At the hybrid DFT (HSE06) level, BiCl4Sb (space group No. 4) shows a calculated lowest direct bandgap of 2.25 eV.